First-principles data

MACE-MPA-0 (machine-learned potential) predicts that gallium(III) phosphate in No. 82 (uniaxial strain ε = +1.2% along [110]) has an E(ε) − E(0) of 0.258 meV/atom and a uniaxial stress (+ tensile, − compressive) of 0.428 GPa.
DFT (LDA) gives ordered SnPbS0.5Se1.5 in No. 6 (under an applied pressure of 2 GPa) a V/N of 25 Å^3/atom.